First-principles data

| Compound | Case | Method | Mean bond length from Ba to hydroxide [Å] | Mean bond length from Ba to water [Å] | Number of hydrogen bonds donated to the outer waters | Number of hydrogen bonds accepted from the outer waters |
|---|---|---|---|---|---|---|
| [Ba(OH)(H2O)6]+ in aqueous media | capped octahedral, singlet | B3LYP-D4/C-PCM with 12 explicit outer waters | 2.663 | 2.845 | 12 | 6 |